Computed values

## wurtzite ZnO (P63mc), Si on Zn's site next to Sn on Zn's site, in its lowest form at each charge
hybrid DFT (HSE06) results
remark: not checked against measurements
charge-state +2 relaxation volume, Fermi level pinned to the valence band edge: 10.7 Å3
Ω_rel for q = +2 with E_F at the conduction-band minimum: 15.9 Å3
strain derivative of the defect formation energy, dE_f/dε, for biaxial tension in the (001) plane, q = +2, E_F at the VBM: -75 meV/%
lowest slope of formation energy vs. tensile strain among defect orientations, uniaxial stress along [100], charge +2, Fermi level at the valence band maximum: -35 meV/%
max. dE_f/dε over orientations (uniaxial stress ∥ [100], tensile ε > 0, q = +2, E_F = E_VBM): 6 meV/%

## N2O(ad) → N2(ad) + O(ad) on EtCp/Ir(111) (EtCp precoverage 1.9 × 10¹⁴ cm⁻²), lateral cell area: 1.61 nm²
r²SCAN+rVV10//rev-vdW-DF2 results
remark: not checked against measurements
reaction energy with each species adsorbed separately: -2.11 eV

## amorphous multicomponent oxide with In, Ga and Zn cations in a mole ratio of 1:4:1, Zn atom (bonded to 5 O; 3.99 Å from the defect) at an O vacancy (charge 0; the missing O was bonded to 3 Ga and 1 Zn; nearest metals Ga at 1.4 Å, Ga at 1.8 Å, Ga at 2.4 Å, Zn at 2.5 Å and Ga at 3.7 Å)
DFT (r2SCAN) results
remark: not checked against measurements; a learned potential made the glass; with the core hole its sign may differ
Zn 1s binding energy shift in the initial-state approximation, relative to the Zn mean in the pristine film: -0.49 eV
initial-state ΔBE(Zn 1s) vs. the same atom without the defect: -0.08 eV

## ZrSSe/ZrS2 heterobilayer (ZrSSe on top, ordered Se-Zr-S from the bottom) at the midpoint between the AbC AcB and AbC BaC stackings, registry given bottom first, anions in caps, strained to a shared lattice constant a
rev-vdW-DF2 results
remark: not checked against measurements
Δφ (electrostatic potential in vacuum, above minus below): 34.0 mV

## low-density amorphous InGaZnO4 (5.53 g/cm³), O atom (of a hydroxyl; neighbours In at 2.09 Å (which has 5 O), In at 2.18 Å (5 O); H at 0.968 Å; 0.97 Å from the defect) at interstitial H (charge +1; as a hydroxyl; nearest metals In at 2.5 Å, In at 2.6 Å, Ga at 2.9 Å, In at 3.2 Å and In at 3.5 Å)
r²SCAN with a full core hole results
remark: such values missed their lab check; a learned potential made the glass
change in oxygen K-edge X-ray absorption onset energy from that of the same atom without the defect: 2.71 eV
change in oxygen K-edge X-ray absorption centroid energy from that of the same atom without the defect: 1.00 eV

## Hf0.5Zr0.5O2 in the tetragonal P42/nmc phase with 3.12% yttrium and 3.12% phosphorus substitution on the cation sublattice, fully relaxed, single Hf15Zr15YPO64 SQS
DFT (r2SCAN) results
remark: the same calculation in r2SCAN+rVV10 missed its lab check; the tetragonal cell is distorted, and is tetragonal only on average; linear only in small fields; functionals disagree widely
average clamped static dielectric constant: 41.5
lowest eigenvalue of the clamped static dielectric tensor: 21.9
intermediate principal component of the static permittivity tensor (clamped): 48.3
ε_max^S (static, largest principal value): 54.3

## ordered Hf0.5Zr0.5O2 (Pc, No. 7), Ga on the Hf site complexed with Sr on the Hf site, polar orthorhombic phase, Hf and Zr in alternate (001) planes, charge -3, atom: Ga with 5 O at 1.89 to 2.28 Å, part of the defect
HSE06 ΔSCF on r²SCAN geometries results
remark: such values missed their lab check, which had only other elements
Ga 2p core-level binding energy shift relative to substitutional Ga on the Hf site in charge state -1: -0.27 eV

## (101) face of alpha-cristobalite SiO2 carrying 4.9 hydroxyls per square nanometre as single silanols, surface O atom (bonded to Si, and to Ga of the adsorbate; accepting an H bond from O; 0.1 Å below the adsorbate-free surface's top heavy atom) beside reacted Ga(NEt2)3 (turned into C12H31GaN3 (with H from the slab, on O)), adsorbed at a surface density of 0.61 × 10¹⁴ per cm²
r²SCAN on r²SCAN+rVV10 geometries results
remark: other products may be lower
ground-state q_Bader(O): -1.51 e
final-state partial charge on O from Bader analysis, including the charge of the core hole: -0.85 e

## Si, substitutional As dopant complexed with Cl at an interstitial site, μ_tot(q = +1) = 1 μB, μ_tot(q = 0) = 0 μB, q = 0 in a metastable atomic configuration
HISS results
remark: one charge is never the lowest (negative U); this method missed its lab check
charge-state transition level (0/+1) referenced to the VBM: 1.08 eV
charge-state transition level (0/+1) under the CBM: 0.34 eV

## the aqueous cleavage of the Si-C bond of Si(OH)3-C6H5 (a cluster model of a low-k film, as made or after a plasma) by F⁻, 3 further explicit waters, etchant at 1 mol/L, associative path
LC-ωPBE-D3(BJ)/SMD//B3LYP-D4 results
remark: this method missed its lab check; the change with temperature is unreliable
log10 of the Eyring rate constant per bond (s⁻¹) at 80 °C and 1 M etchant: -11.1

## Al(CH3)2 adsorbed on Al/Ni-terminated NiAl(110) precovered with 7.5 CH3 per nm², 0.94 nm² cell
rev-vdW-DF2 results
remark: this method missed its lab check on clean surfaces; the layer rearranges into a higher form than its reference, and a lower one may exist; an adsorbed state may be short-lived; the layer has a lower arrangement that the search missed
formation energy referenced to solid Al and gas-phase CH4 and H2: 1.03 eV
E_ads − E_ads(clean surface), positive if weaker: 0.82 eV

## Cl/Al(111) at a coverage of 14.5 atoms/nm², recoil ejection of Al2Cl6 from the surface, kick along the outward normal to the group Al2Cl6 as a whole, which has 1 Al-Cl bond to the surface and whose Al lies 1.21 Å below the highest atom, 0.83 nm² cell at 0 K, one trajectory after a recoil of 4.544 eV, the departing fragment being the kicked atoms with any ligands that hung on them, less any that have broken away
r²SCAN molecular dynamics results
remark: the fragment may still share charge with the slab where its flight was stopped
normal kinetic energy of the departing fragment at 31.23 fs: 3.83 eV
normal kinetic energy of the departing fragment at 62.4 fs: 2.90 eV
normal kinetic energy of the departing fragment at 101.36 fs: 2.06 eV
normal kinetic energy of the departing fragment at 140.32 fs: 2.25 eV
normal kinetic energy of the departing fragment at 179.27 fs: 1.81 eV
normal kinetic energy of the departing fragment at 222.13 fs: 1.87 eV

## a-In-Zn-O (cation ratio In:Zn = 1:5), Zn atom (bonded to 5 O; 2.36 Å from the defect) at an O vacancy holding two H (charge +2; as one H on metal and a hydroxyl; the missing O was bonded to 2 In and 2 Zn; nearest metals Zn at 1.8 Å, In at 2.4 Å, In at 2.4 Å, Zn at 2.8 Å and Zn at 3.6 Å)
DFT (r2SCAN) results
remark: not checked against measurements; a learned potential made the glass; without the cell's charged background, about 0.2 eV higher per unit of positive charge; with the core hole its sign may differ
Zn 1s binding energy shift in the initial-state approximation, relative to the Zn mean in the pristine film: -0.07 eV
initial-state ΔBE(Zn 1s) vs. the same atom without the defect: 0.17 eV

## AlN, Sc on the Al site complexed with a N monovacancy, charge +2, spin 1/2, about Cs symmetry, nucleus: N with 4 Al at 1.84 to 1.93 Å, 3.55 Å from the atom with the most spin, mean of 2 alike
hybrid DFT (HSE06) results
net p-electron spin within the atom's projector augmented-wave sphere: 0.013 electrons

## reaction TiCpCl3(g) + 15 AlH(CH3)2(g) → Al3Ti(s) + AlCp(g) + 10 Al(CH3)3(g) + AlCl3(g) + 15/2 H2(g)
RPBE//rev-vdW-DF2 results
remark: this method missed its lab check, putting depositions too far uphill
reaction energy without zero-point or thermal corrections: -5.51 eV
thermodynamic driving force as ΔG of reaction at 200 °C, each gas at 1 bar: -5.86 eV
thermodynamic driving force as ΔG of reaction at 300 °C, each gas at 1 bar: -5.98 eV
thermodynamic driving force as ΔG of reaction at 400 °C, each gas at 1 bar: -6.10 eV

## AlH(CH3)2* → AlH(CH3)* + CH3* step on an Al-terminated θ-CuAl2(001) slab carrying 2.2 co-adsorbed hfac per nm², 1.83 nm² cell, hfac: hexafluoroacetylacetonate
harmonic transition-state theory on r²SCAN+rVV10//rev-vdW-DF2 results
remark: the same calculation in rev-vdW-DF2 missed its lab check on clean surfaces' barriers; the layer rearranges into a lower form than its reference; the surface itself rearranges; counts from the reactant's rearranged layer; the search may have missed a lower arrangement of the layer
log10 of the reverse rate coefficient in s⁻¹ per surface site at 300 °C, for unit coverages of the reacting species: 8.1

## 6-layer stack of BN in Ab Ca Ab Bc Ca Ab stacking, stacking written from the bottom layer up, anion sites capitalized
optB86b-vdW results
remark: not checked against measurements
absolute VBM position (referenced to the vacuum above): -5.477 eV
CBM vs. vacuum (top surface): -1.554 eV

## gas-phase Si(CH3)2(OCH3)2···Al(CH3)3 adduct formed prior to ligand exchange to Si(CH3)3(OCH3) and Al(CH3O)(CH3)2, spin singlet
PW6B95-D3(BJ)//ωB97X-D3(BJ) results
remark: not checked against measurements
relative enthalpy ΔH at 298 K (isolated reactants taken as zero): -82.7 kJ/mol

## hydroxylated α-Al2O3(0001), with 15.3 bridging OH per nm², band of the bend of OH bonded to two Al (mixed with the antisymmetric Mo-F stretch of F bonded to Mo; the 7th highest in wavenumber of 7 such; one mode per cell) at the reacting site before the step O-H* + (O)2MoF4* → (O)3MoF3* + HF (earlier: MoF6 binds at O-H and loses F as HF, then the grafted group loses F as HF to another O-H), 1.4 nm² cell
DFT (PBEsol) results
remark: not checked against measurements; less sure, as it couples to atoms that were held; rough, from few k-points
IR intensity per cell summed over both in-plane directions: 240 km/mol

## ferroelectric Pca2_1 Hf0.5Zr0.5O2(001) film sandwiched between W(110) electrodes under short-circuit conditions, ordered-alloy slab of 8 cation planes, bcc W strained to fit the slab, abrupt single-domain approximation, all terminating cations at the upper interface exchanged for La with 1/2 O taken out there for each, upward polarization with respect to cubic fluorite
LDA on r²SCAN+rVV10 geometries results
remark: not checked against measurements
change in electron barrier height at the top interface relative to the stoichiometric interface: -0.43 eV

## the reaction CH3OH* → CH3O* + H* on Mo(321) precovered with 7.2 Cl per nm², 1.11 nm² cell
optB88-vdW//rev-vdW-DF2 results
remark: the same calculation in rev-vdW-DF2 missed its lab check on clean surfaces' barriers
activation barrier relative to the adsorbed reactant: 0.32 eV
reverse barrier referenced to the products adsorbed separately: 1.45 eV
change in transition-state energy from the clean surface, with both energies relative to the gas: 0.04 eV

## monoclinic ZrO2 (P21/c), Be on Zr's site, net spin 0 μB at charge 0 and 1 μB at charge -1, in a metastable form at charge 0
hybrid DFT (HSE06) results
remark: it has rearranged away from the named sites; the same atoms are lower as another defect; one charge is never the lowest (negative U); such values missed their lab check
effective phonon energy ħΩ in charge state 0, along the 0/-1 configuration coordinate: 60 meV
effective phonon energy ħΩ in charge state -1, along the 0/-1 configuration coordinate: 39 meV

## homogeneous gas reaction in which GaH2(CH3) and SiH4 swap ligands to yield GaH3 and SiH3CH3
PW6B95-D3(BJ)//ωB97X-D3(BJ) results
remark: not checked against measurements
ΔH_rxn at 298 K: -7.2 kJ/mol

## F-43m ZnTe containing 5.6×10²⁰ cm⁻³ of Sb_Te defects (3.12% of Te sites), neutral dopants in a periodic supercell, lattice constants fixed at the undoped r2SCAN+rVV10 values, without SOC
LAK on r²SCAN geometries results
remark: not checked against measurements
number of free holes per dopant atom: 1